Relaxed structures from a DFT study of NH3 adsorbed on Ir(111) precovered with 2.9 PF3 per nm²

They can include metastable forms and reference structures, such as a clean host or a free molecule. Learned potentials proposed many of the starting structures, and made any amorphous part.

A slab (F9H3Ir96NP3), relaxed in rev-vdW-DF2 with the first 64 atoms held:
112
Lattice="10.9144 0 0 -5.4572 9.4522 0 0 0 27.5" pbc="T T F"
Ir 1.364 0.788 6
Ir 4.093 0.788 6
Ir 6.822 0.788 6
Ir 9.55 0.788 6
Ir 0 3.151 6
Ir 2.729 3.151 6
Ir 5.457 3.151 6
Ir 8.186 3.151 6
Ir -1.364 5.514 6
Ir 1.364 5.514 6
Ir 4.093 5.514 6
Ir 6.822 5.514 6
Ir -2.729 7.877 6
Ir 0 7.877 6
Ir 2.729 7.877 6
Ir 5.457 7.877 6
Ir 0 0 8.228
Ir 2.729 0 8.228
Ir 5.457 0 8.228
Ir 8.186 0 8.228
Ir -1.364 2.363 8.228
Ir 1.364 2.363 8.228
Ir 4.093 2.363 8.228
Ir 6.822 2.363 8.228
Ir -2.729 4.726 8.228
Ir 0 4.726 8.228
Ir 2.729 4.726 8.228
Ir 5.457 4.726 8.228
Ir -4.093 7.089 8.228
Ir -1.364 7.089 8.228
Ir 1.364 7.089 8.228
Ir 4.093 7.089 8.228
Ir 0 1.575 10.456
Ir 2.729 1.575 10.456
Ir 5.457 1.575 10.456
Ir 8.186 1.575 10.456
Ir -1.364 3.938 10.456
Ir 1.364 3.938 10.456
Ir 4.093 3.938 10.456
Ir 6.822 3.938 10.456
Ir -2.729 6.301 10.456
Ir 0 6.301 10.456
Ir 2.729 6.301 10.456
Ir 5.457 6.301 10.456
Ir -4.093 8.665 10.456
Ir -1.364 8.665 10.456
Ir 1.364 8.665 10.456
Ir 4.093 8.665 10.456
Ir 1.364 0.788 12.684
Ir 4.093 0.788 12.684
Ir 6.822 0.788 12.684
Ir 9.55 0.788 12.684
Ir 0 3.151 12.684
Ir 2.729 3.151 12.684
Ir 5.457 3.151 12.684
Ir 8.186 3.151 12.684
Ir -1.364 5.514 12.684
Ir 1.364 5.514 12.684
Ir 4.093 5.514 12.684
Ir 6.822 5.514 12.684
Ir -2.729 7.877 12.684
Ir 0 7.877 12.684
Ir 2.729 7.877 12.684
Ir 5.457 7.877 12.684
Ir 5.46 0.01 14.905
Ir -1.361 2.365 14.893
Ir 1.375 2.374 14.904
Ir 4.104 2.357 14.911
Ir 6.816 2.356 14.906
Ir -2.722 4.736 14.912
Ir 0.011 4.72 14.908
Ir 2.724 4.713 14.907
Ir 5.463 4.72 14.889
Ir -4.08 7.083 14.907
Ir -1.369 7.079 14.912
Ir 1.365 7.085 14.894
Ir 4.098 7.093 14.915
Ir 2.735 9.449 14.911
Ir 5.457 9.445 14.913
Ir -2.721 9.451 14.889
Ir 2.73 1.549 17.068
Ir 0.005 1.567 17.057
Ir 8.213 1.584 17.068
Ir -1.36 3.91 17.069
Ir 4.12 3.95 17.066
Ir 6.828 3.936 17.063
Ir 0.025 6.314 17.066
Ir 2.737 6.3 17.066
Ir 5.455 6.278 17.062
Ir 1.37 8.636 17.063
Ir -4.074 8.678 17.067
Ir -1.359 8.666 17.062
Ir 4.101 8.659 17.178
Ir 5.47 1.569 17.311
Ir 1.373 3.932 17.306
Ir -2.722 6.299 17.303
N 4.116 8.673 19.331
P -2.749 6.325 19.448
P 5.523 1.545 19.455
P 1.373 3.914 19.451
H 9.883 0.139 19.67
H 4.757 7.956 19.687
H 3.173 8.492 19.691
F 6.585 0.635 20.207
F 0.68 2.726 20.231
F 2.74 3.9 20.238
F 0.697 5.096 20.248
F 6.853 6.795 20.212
F -1.734 7.231 20.241
F 4.259 1.079 20.27
F 5.812 2.872 20.251
F -2.522 4.994 20.259

A slab (F9H3Ir96NP3), relaxed in rev-vdW-DF2 with the first 64 atoms held:
112
Lattice="10.9144 0 0 -5.4572 9.4522 0 0 0 27.5" pbc="T T F"
Ir 1.364 0.788 6
Ir 4.093 0.788 6
Ir 6.822 0.788 6
Ir 9.55 0.788 6
Ir 0 3.151 6
Ir 2.729 3.151 6
Ir 5.457 3.151 6
Ir 8.186 3.151 6
Ir -1.364 5.514 6
Ir 1.364 5.514 6
Ir 4.093 5.514 6
Ir 6.822 5.514 6
Ir -2.729 7.877 6
Ir 0 7.877 6
Ir 2.729 7.877 6
Ir 5.457 7.877 6
Ir 0 0 8.228
Ir 2.729 0 8.228
Ir 5.457 0 8.228
Ir 8.186 0 8.228
Ir -1.364 2.363 8.228
Ir 1.364 2.363 8.228
Ir 4.093 2.363 8.228
Ir 6.822 2.363 8.228
Ir -2.729 4.726 8.228
Ir 0 4.726 8.228
Ir 2.729 4.726 8.228
Ir 5.457 4.726 8.228
Ir -4.093 7.089 8.228
Ir -1.364 7.089 8.228
Ir 1.364 7.089 8.228
Ir 4.093 7.089 8.228
Ir 0 1.575 10.456
Ir 2.729 1.575 10.456
Ir 5.457 1.575 10.456
Ir 8.186 1.575 10.456
Ir -1.364 3.938 10.456
Ir 1.364 3.938 10.456
Ir 4.093 3.938 10.456
Ir 6.822 3.938 10.456
Ir -2.729 6.301 10.456
Ir 0 6.301 10.456
Ir 2.729 6.301 10.456
Ir 5.457 6.301 10.456
Ir -4.093 8.665 10.456
Ir -1.364 8.665 10.456
Ir 1.364 8.665 10.456
Ir 4.093 8.665 10.456
Ir 1.364 0.788 12.684
Ir 4.093 0.788 12.684
Ir 6.822 0.788 12.684
Ir 9.55 0.788 12.684
Ir 0 3.151 12.684
Ir 2.729 3.151 12.684
Ir 5.457 3.151 12.684
Ir 8.186 3.151 12.684
Ir -1.364 5.514 12.684
Ir 1.364 5.514 12.684
Ir 4.093 5.514 12.684
Ir 6.822 5.514 12.684
Ir -2.729 7.877 12.684
Ir 0 7.877 12.684
Ir 2.729 7.877 12.684
Ir 5.457 7.877 12.684
Ir 2.734 0.008 14.909
Ir 8.191 0.001 14.909
Ir 1.383 2.362 14.902
Ir 4.083 2.357 14.91
Ir 6.834 2.359 14.916
Ir 9.547 2.359 14.915
Ir -2.723 4.737 14.908
Ir 0.007 4.721 14.887
Ir 2.735 4.734 14.912
Ir 5.459 4.721 14.887
Ir -4.076 7.085 14.911
Ir -1.372 7.082 14.914
Ir 1.378 7.081 14.903
Ir 4.087 7.08 14.907
Ir -5.45 9.443 14.892
Ir 0 9.444 14.891
Ir 0.008 1.563 17.06
Ir 5.476 1.561 17.071
Ir -1.334 3.927 17.065
Ir 1.353 3.937 17.068
Ir 4.125 3.933 17.063
Ir 6.811 3.934 17.063
Ir 0.019 6.285 17.064
Ir 5.473 6.287 17.066
Ir -4.105 8.666 17.067
Ir -1.333 8.658 17.064
Ir 1.354 8.667 17.061
Ir 4.12 8.663 17.064
Ir 8.197 1.568 17.171
Ir 2.74 1.567 17.303
Ir -2.715 6.289 17.301
Ir 2.743 6.295 17.306
N 8.223 1.563 19.325
P 2.729 1.573 19.449
P -2.706 6.257 19.447
P 2.751 6.349 19.451
H 7.64 0.799 19.684
H 9.183 1.43 19.662
H 7.867 2.455 19.684
F 3.427 0.401 20.241
F 1.357 1.555 20.233
F 3.393 2.769 20.235
F 7.946 4.888 20.21
F 4.045 5.931 20.245
F -1.409 6.67 20.239
F 2.498 7.723 20.206
F 1.716 5.486 20.265
F -3.735 7.13 20.258

A slab (F9H3Ir96NP3), relaxed in rev-vdW-DF2 with the first 64 atoms held:
112
Lattice="10.9144 0 0 -5.4572 9.4522 0 0 0 27.5" pbc="T T F"
Ir 1.364 0.788 6
Ir 4.093 0.788 6
Ir 6.822 0.788 6
Ir 9.55 0.788 6
Ir 0 3.151 6
Ir 2.729 3.151 6
Ir 5.457 3.151 6
Ir 8.186 3.151 6
Ir -1.364 5.514 6
Ir 1.364 5.514 6
Ir 4.093 5.514 6
Ir 6.822 5.514 6
Ir -2.729 7.877 6
Ir 0 7.877 6
Ir 2.729 7.877 6
Ir 5.457 7.877 6
Ir 0 0 8.228
Ir 2.729 0 8.228
Ir 5.457 0 8.228
Ir 8.186 0 8.228
Ir -1.364 2.363 8.228
Ir 1.364 2.363 8.228
Ir 4.093 2.363 8.228
Ir 6.822 2.363 8.228
Ir -2.729 4.726 8.228
Ir 0 4.726 8.228
Ir 2.729 4.726 8.228
Ir 5.457 4.726 8.228
Ir -4.093 7.089 8.228
Ir -1.364 7.089 8.228
Ir 1.364 7.089 8.228
Ir 4.093 7.089 8.228
Ir 0 1.575 10.456
Ir 2.729 1.575 10.456
Ir 5.457 1.575 10.456
Ir 8.186 1.575 10.456
Ir -1.364 3.938 10.456
Ir 1.364 3.938 10.456
Ir 4.093 3.938 10.456
Ir 6.822 3.938 10.456
Ir -2.729 6.301 10.456
Ir 0 6.301 10.456
Ir 2.729 6.301 10.456
Ir 5.457 6.301 10.456
Ir -4.093 8.665 10.456
Ir -1.364 8.665 10.456
Ir 1.364 8.665 10.456
Ir 4.093 8.665 10.456
Ir 1.364 0.788 12.684
Ir 4.093 0.788 12.684
Ir 6.822 0.788 12.684
Ir 9.55 0.788 12.684
Ir 0 3.151 12.684
Ir 2.729 3.151 12.684
Ir 5.457 3.151 12.684
Ir 8.186 3.151 12.684
Ir -1.364 5.514 12.684
Ir 1.364 5.514 12.684
Ir 4.093 5.514 12.684
Ir 6.822 5.514 12.684
Ir -2.729 7.877 12.684
Ir 0 7.877 12.684
Ir 2.729 7.877 12.684
Ir 5.457 7.877 12.684
Ir 5.457 0.011 14.91
Ir 8.193 0.004 14.891
Ir 4.104 2.347 14.903
Ir -1.363 2.373 14.914
Ir 1.372 2.36 14.887
Ir 6.817 2.354 14.909
Ir -2.717 4.714 14.911
Ir -0.006 4.716 14.908
Ir 2.73 4.731 14.915
Ir 5.469 4.725 14.892
Ir -4.088 7.099 14.907
Ir -1.36 7.09 14.887
Ir 1.374 7.081 14.916
Ir 4.095 7.084 14.909
Ir -5.443 9.444 14.903
Ir -2.733 9.443 14.912
Ir 0.023 1.567 17.064
Ir 2.724 1.585 17.068
Ir 8.207 1.552 17.064
Ir 1.389 3.917 17.065
Ir 4.108 3.938 17.06
Ir 6.813 3.948 17.068
Ir -2.709 6.295 17.066
Ir -0.002 6.313 17.063
Ir 5.472 6.279 17.064
Ir -1.344 8.639 17.063
Ir 1.386 8.656 17.071
Ir 4.085 8.673 17.062
Ir 2.74 6.295 17.171
Ir 5.47 1.57 17.303
Ir -1.347 3.933 17.301
Ir -4.081 8.655 17.306
N 2.755 6.276 19.325
P 5.46 1.574 19.449
P -1.312 3.942 19.447
P -4.121 8.623 19.451
H 3.353 5.513 19.662
H 1.804 6.132 19.683
H 3.12 7.164 19.684
F 4.778 0.388 20.234
F 6.825 1.579 20.24
F -1.029 2.611 20.239
F 4.769 2.758 20.235
F -0.251 4.848 20.209
F -3.116 7.706 20.244
F 5.476 8.164 20.208
F 1.575 0.498 20.264
F 8.336 4.407 20.259

A slab (F9Ir96P3), relaxed in rev-vdW-DF2 with the first 64 atoms held:
108
Lattice="10.9144 0 0 -5.4572 9.4522 0 0 0 27.5" pbc="T T F"
Ir 1.364 0.788 6
Ir 4.093 0.788 6
Ir 6.822 0.788 6
Ir 9.55 0.788 6
Ir 0 3.151 6
Ir 2.729 3.151 6
Ir 5.457 3.151 6
Ir 8.186 3.151 6
Ir -1.364 5.514 6
Ir 1.364 5.514 6
Ir 4.093 5.514 6
Ir 6.822 5.514 6
Ir -2.729 7.877 6
Ir 0 7.877 6
Ir 2.729 7.877 6
Ir 5.457 7.877 6
Ir 0 0 8.228
Ir 2.729 0 8.228
Ir 5.457 0 8.228
Ir 8.186 0 8.228
Ir -1.364 2.363 8.228
Ir 1.364 2.363 8.228
Ir 4.093 2.363 8.228
Ir 6.822 2.363 8.228
Ir -2.729 4.726 8.228
Ir 0 4.726 8.228
Ir 2.729 4.726 8.228
Ir 5.457 4.726 8.228
Ir -4.093 7.089 8.228
Ir -1.364 7.089 8.228
Ir 1.364 7.089 8.228
Ir 4.093 7.089 8.228
Ir 0 1.575 10.456
Ir 2.729 1.575 10.456
Ir 5.457 1.575 10.456
Ir 8.186 1.575 10.456
Ir -1.364 3.938 10.456
Ir 1.364 3.938 10.456
Ir 4.093 3.938 10.456
Ir 6.822 3.938 10.456
Ir -2.729 6.301 10.456
Ir 0 6.301 10.456
Ir 2.729 6.301 10.456
Ir 5.457 6.301 10.456
Ir -4.093 8.665 10.456
Ir -1.364 8.665 10.456
Ir 1.364 8.665 10.456
Ir 4.093 8.665 10.456
Ir 1.364 0.788 12.684
Ir 4.093 0.788 12.684
Ir 6.822 0.788 12.684
Ir 9.55 0.788 12.684
Ir 0 3.151 12.684
Ir 2.729 3.151 12.684
Ir 5.457 3.151 12.684
Ir 8.186 3.151 12.684
Ir -1.364 5.514 12.684
Ir 1.364 5.514 12.684
Ir 4.093 5.514 12.684
Ir 6.822 5.514 12.684
Ir -2.729 7.877 12.684
Ir 0 7.877 12.684
Ir 2.729 7.877 12.684
Ir 5.457 7.877 12.684
Ir 0.01 -0.001 14.896
Ir 5.458 0.009 14.91
Ir 8.182 0.002 14.887
Ir -1.362 2.37 14.898
Ir 1.374 2.376 14.911
Ir 4.102 2.358 14.908
Ir 6.814 2.357 14.911
Ir -2.722 4.734 14.915
Ir 0.01 4.72 14.909
Ir 2.722 4.712 14.911
Ir 5.465 4.717 14.893
Ir -4.076 7.08 14.908
Ir -1.368 7.08 14.915
Ir 1.36 7.084 14.898
Ir 4.098 7.08 14.895
Ir -2.718 9.451 14.893
Ir -0.001 1.55 17.065
Ir 2.729 1.548 17.07
Ir 8.218 1.561 17.072
Ir -1.36 3.907 17.07
Ir 4.122 3.95 17.068
Ir 6.827 3.936 17.066
Ir 0.026 6.316 17.068
Ir 2.749 6.312 17.069
Ir 5.444 6.297 17.067
Ir 1.394 8.643 17.068
Ir -4.095 8.677 17.071
Ir -1.359 8.665 17.066
Ir 4.099 8.659 17.079
Ir 5.471 1.568 17.308
Ir 1.373 3.934 17.298
Ir -2.722 6.298 17.295
P 5.481 1.549 19.462
P 1.394 3.945 19.454
P -2.734 6.298 19.452
F 6.416 0.539 20.218
F 4.148 1.235 20.233
F 0.747 2.749 20.238
F 5.887 2.853 20.239
F 2.773 3.987 20.209
F -2.378 4.974 20.221
F 0.691 5.122 20.225
F 6.852 6.644 20.215
F -1.773 7.272 20.225
